A Si_i center in Ir3Si2 (P-3m1) was studied in r2SCAN, where its volume that one added Si atom takes up equals 6.6 Å³ and its change of the cell's net moment with one Si atom added equals 0.00 μB. Within r2SCAN, a Si_i center in La2ZnO4 (Pnma) is found to have a volume that one added Si atom takes up of 5.6 Å³ and a change of the cell's net moment with one Si atom added of 0.00 μB. Within r2SCAN, a Si_i center in Fe2CoSn (F-43m) is found to have a volume that one added Si atom takes up of 23.9 Å³ and a change of the cell's net moment with one Si atom added of 1.26 μB. A Si_i center in Ti3RhN (Cmcm) was studied in r2SCAN, where its volume that one added Si atom takes up equals 17.8 Å³ and its change of the cell's net moment with one Si atom added equals 0.00 μB. A Si_i center in FeCo4Ga (C2/m) was studied in r2SCAN, where its volume that one added Si atom takes up equals 18.6 Å³ and its change of the cell's net moment with one Si atom added equals -1.44 μB. Within r2SCAN, a Si_i center in Y8Si11 (Imm2) is found to have a volume that one added Si atom takes up of 8.2 Å³ and a change of the cell's net moment with one Si atom added of 0.00 μB. A Si_i center in La2NiGa (P2_1/m) was studied in r2SCAN (remark: with one Ni atom pushed out of its site), where its volume that one added Si atom takes up equals 19.8 Å³. Within r2SCAN, a Si_i center in Ca2ScO3 (Immm) is found to have a volume that one added Si atom takes up of 37.6 Å³ and a change of the cell's net moment with one Si atom added of 0.00 μB.